{"formula": "Mo3Si", "sg": "Pm-3n", "case": "Cr on Mo's site", "xc": "r2SCAN", "Bader charge of Cr [e]": 0.49, "magnetic moment of Cr [μB]": 0.87, "relaxation volume [Å³]": -3.7, "shortest Cr-Mo distance [Å]": 2.38, "shortest Cr-Si distance [Å]": 2.69}
{"formula": "one Cr atom on free-standing single-layer 1H-MoS2 with 2 S vacancies at nearest separation across the two faces, at +6% (tensile) biaxial strain", "case": "at its adsorption site", "xc": "r2SCAN+rVV10", "Bader charge of Cr [e]": 0.49, "Hirshfeld moment of Cr [μB]": 3.60, "net spin moment [μB]": 2, "shortest Cr-Mo distance [Å]": 2.61}